According to PBEsol, a (100)-oriented Ag2 Co3 Cu2 surface in I4mm, #107 (5.3 Å slab) has a work function of 4.6 eV.
According to TM, a (001)-oriented In1 S4 Se4 Ta4 surface in F-43m, #216 (15.6 Å slab) has a work function of 4.7 eV.
At the PBEsol level, a (10-10)-oriented Mg1 Pt1 Sc1 surface in P-62m, #189 (12.3 Å slab) shows a work function of 3.4 eV.
According to r2SCAN+rVV10, a (10-10)-oriented Al6 Ni1 Zn2 surface in P-62m, #189 (6.0 Å slab) has a work function of 4.6 eV.
According to rMS-RPBEl, the (110) surface of Mg4ScRh5 in P4/mmm (6.6 Å film) has a work function of 4.2 eV.
At the OFR2 level, a (10-11)-oriented Ag3 Te1 surface in P63/mmc, #194 (10.6 Å slab) shows a work function of 4.5 eV.
At the r2SCAN+rVV10 level, a (001)-oriented C2 Hf2 Ti1 surface in C2/m, #12 (17.6 Å slab) shows a work function of 2.9 eV.
At the v2-sregTM level, a (101)-oriented palladium monoselenide surface in P42/mmc, #131 (12.7 Å slab) shows a work function of 5.3 eV.
At the HSEsol level, a two-dimensional structure of S3 Se1 Ta1 W1 in Cm, #8 (3-layer stack) (remark: doubtful) shows a work function of 6.1 eV.
At the r2SCAN level, a (11-20)-oriented Ca1 Ir2 O6 surface in P-31m, #162 (5.2 Å slab) shows a work function of 5.8 eV.
At the HSE03+SOC level, a (11-20)-oriented Ba1 Ge2 Pd1 surface in R-3m, #166 (6.4 Å slab) shows a work function of 3.3 eV.
At the PBEsol level, a (100)-oriented Ca1 Y1 Zn4 surface in Immm, #71 (6.6 Å slab) shows a work function of 3.4 eV.
At the WC level, a (0001)-oriented Cu2 Mg1 Zn4 surface in R-3m, #166 (12.4 Å slab) shows a work function of 3.7 eV.
At the r2SCAN+SOC level, the (100) surface of Rh2ZnIn2 in P4/mbm (9.8 Å film) shows a work function of 4.3 eV.
At the TASK level, the (001) surface of WMo2O6 in P42/mnm (16.2 Å film) shows a work function of 3.3 eV.
According to HSE06, the (10-10) surface of SrAu4CuGa2 in R-3m (5.1 Å film) has a work function of 3.6 eV.